Calculated properties

hydroxylated monoclinic HfO2(-111), with 2.3 terminal OH and 2.3 bridging OH per nm², Hf atom (bonded to 12 C) of intact adsorbed HfCp2Me2, coverage 0.76 per nm² by r²SCAN ΔSCF on r²SCAN+rVV10 geometries (remark: its lab check passed, but had no case like this; less sure for a transition metal in a compound) -> Hf 4f7/2 core-level shift with respect to the substrate line -0.32 eV, initial-state term of ΔEB(Hf 4f7/2) relative to the substrate line -0.16 eV, final-state contribution to the Hf 4f7/2 core-level shift relative to the substrate peak -0.16 eV